{"formula": "gas-phase reaction e + Ni(O)H → NiH + O⁺ + 2e", "xc": "ωB97M-V//ωB97X-D3(BJ)", "remark": "not checked against measurements; a ground state's spin is unsure", "thermochemical threshold at 0 K [eV]": 16.64}
{"formula": "boron–iridium neutral-atom pair in isolation", "case": "lowest electronic state found, classical scattering by the repulsive part of the potential, by centre-of-mass energy", "xc": "scalar-relativistic r²SCAN", "remark": "not checked against measurements", "elastic momentum-transfer cross section Qm at 100 eV [Å²]": 2.49, "elastic momentum-transfer cross section Qm at 300 eV [Å²]": 1.50, "elastic momentum-transfer cross section Qm at 1000 eV [Å²]": 0.729, "elastic momentum-transfer cross section Qm at 3000 eV [Å²]": 0.334}
{"formula": "Al on Zn's site with added H near the interface of amorphous HfO2 on amorphous InGaZn4O7", "case": "0.1 Å into the amorphous InGaZn4O7 from interface 1", "xc": "HSE06", "remark": "one site in one model; not checked against measurements", "energy required to remove the H atom to a free atom, with the Fermi level at the VBM of amorphous InGaZn4O7 [eV]": 5.31, "energy gain on capture of a free H atom (positive if bound), Fermi level at the centre of the a-InGaZn4O7 gap [eV]": 4.08, "E_bind of H (isolated-atom reference, positive = stable against loss of the atom), EF at the amorphous InGaZn4O7 CBM [eV]": 2.84}
{"formula": "gaseous InS", "case": "name: indium monosulfide", "xc": "binary-encounter-Bethe (BEB) theory on Hartree-Fock orbitals with an ωB97M-V threshold", "remark": "not checked against measurements", "σ_ion (total, electron impact, 10 eV) [Å²]": 0.481, "σ_ion (total, electron impact, 12 eV) [Å²]": 1.69, "σ_ion (total, electron impact, 15 eV) [Å²]": 3.38, "σ_ion (total, electron impact, 20 eV) [Å²]": 5.39, "σ_ion (total, electron impact, 30 eV) [Å²]": 7.42, "σ_ion (total, electron impact, 50 eV) [Å²]": 8.73}
{"formula": "bare (0001)-oriented ruthenium surface", "case": "surface Ru atom (bonded to 9 Ru, and to N of the adsorbate; 0.1 Å above the adsorbate-free surface's top heavy atom; one of 3 alike) beside intact adsorbed NH, coverage 0.99 per nm²", "xc": "r²SCAN ΔSCF on r²SCAN+rVV10 geometries", "BE(Ru 3d5/2) relative to the Fermi edge with single-line experimental calibration [eV]": 279.91, "Ru 3d5/2 chemical shift referenced to the substrate's own Ru 3d5/2 line [eV]": -0.09, "initial-state part of BE(Ru 3d5/2) − BE(substrate Ru 3d5/2) [eV]": -0.03, "ΔBE_final(Ru 3d5/2) vs. substrate peak [eV]": -0.06}
{"formula": "TiN(111), with a full layer of O in the places of the next N, and H on one O in three", "case": "reaction C5H13O3Si* + H* → C5H14O3Si at a full inhibitor layer of trimethoxy(propyl)silane (bound by Si(nPr)(OMe)3 + H* → SiC5H13O2* + CH4O; 1.8 per nm²), 1.62 nm² cell", "xc": "transition-state theory on rev-vdW-DF2//r²SCAN+rVV10", "remark": "r2SCAN+rVV10 missed its lab check on layers' densities and losses; with estimated vibrations", "log10 of the forward rate constant in s⁻¹ at 250 °C": -2.6}
{"formula": "(10-10) face of AlN whose topmost Al atoms each carry one NH2 and whose topmost N atoms each carry one H", "case": "band of the rock of NH2 bonded to Al (mixed with the rock of CH3 bonded to Si; one mode per cell) at the reacting site after the step N-H* + SiMe3(NMe2) → N-SiMe3* + HNMe2, 0.9 nm² cell", "xc": "r²SCAN+rVV10", "remark": "the product may have lower forms", "harmonic normal-mode frequency [1/cm]": 760}
{"formula": "dehydrated a-SiO2 (1.4 free OH nm⁻², strained and exposed Si)", "case": "reaction PH2(tBu) → PH2* + tBu* (opening one of the surface's Si-O bonds; PH2(tBu) = (tert-butyl)phosphine), 1.45 nm² cell, gas at 10 Pa", "xc": "transition-state theory on rev-vdW-DF2//r²SCAN+rVV10", "remark": "this method missed its lab check on sticking probabilities; one patch of a glass that a learned potential made; the product can fall back, so it assumes a further step that takes 1 s; the slab has a lower form; with estimated vibrations", "log10(r_net / s⁻¹) per site at 150 °C, competing reactions neglected": -10.1, "log10(r_net / s⁻¹) per site at 250 °C, competing reactions neglected": -8.2, "log10(r_net / s⁻¹) per site at 350 °C, competing reactions neglected": -8.5, "log10(r_net / s⁻¹) per site at 450 °C, competing reactions neglected": -9.1}